- RbTaF3 (space group Pm-3m): GGA-PBEsol (remark: doubtful: the cells may be in different spin or electronic states, so their differences needn't come from the stated change) frequency of the highest optical mode at Γ in the computed cell 431.2 cm^-1
- IrPt2Al2 (space group C2/m): MACE-MPA-0 (machine-learned potential) frequency of the highest optical mode at Γ in the computed cell 369.6 cm^-1
- ZrNbN2 (space group P4/mmm): HSE DOS within ~0.4 eV of E_F 0.393 states/eV per atom
- RbCaSbI6 (space group P312): DFT-LDA (remark: doubtful: it relaxed to a cell whose proportions differ from the given one's by over 8%; without LO-TO splitting) highest Γ-point phonon frequency 199 cm^-1
- dhcp Pd (space group P63/mmc), +0.8% uniaxial strain along [11-20]: HSE12s DOS within ~0.2 eV of E_F 1.094 states/eV per atom, Fermi velocity averaged over the Fermi surface 4.132 10⁵ m/s, elastic strain energy -16.71 meV per atom, tension-positive uniaxial stress -4.867 GPa
- BaSrTiS4 (space group P21/m): r²SCAN (remark: doubtful) hole effective mass (harmonic mean over directions) 1.213 m_0
- CsPbInCl6 (space group P312), -2.4% uniaxial strain along [11-20]: GGA-PBEsol elastic strain energy 0.552 meV per atom, tension-positive uniaxial stress -0.195 GPa
- Hf4GaC2Se (space group P-6m2): r²SCAN resistivity ρ at 300 K 19.0 micro-ohm cm
- CaMgPCl (space group R-3m): PET-OMAD-S+D3(BJ) (machine-learned potential) single-crystal elastic constant C44 29.75 GPa, polycrystalline Poisson's ratio ν (Hill average) 0.245, isotropic aggregate V_P 5.438 km/s, v_t (polycrystal) 3.160 km/s, Debye temperature Θ_D from the average sound velocity 372.6 K
- ZnTe (space group F-43m), applied [001]–[110] shear of +1.5%: optB88-vdW elastic strain energy 0.613 meV per atom, shear stress component 0.407 GPa
- MgBeHg2S4 (space group I-42m): GLLB-SC hole effective mass (harmonic mean over directions) 0.426 m_0
- Mo4GeSn3 (space group P-6m2): GGA-PBEsol V/N 17.6 Å³/atom